First-principles data

Task: estimate the r²SCAN result for Pb substituting for Al in Al3InP4 in P-43m (an ordered alloy) (remark: this charge state isn't settled).
Answer: distance from the Pb atom to its nearest neighbour, P (charge 0) 2.68 Å, displacement of the Pb atom from the lattice site (charge 0) 0.00 Å, distance from the Pb atom to its nearest neighbour, P (charge -1) 2.74 Å and displacement of the Pb atom from the lattice site (charge -1) 0.17 Å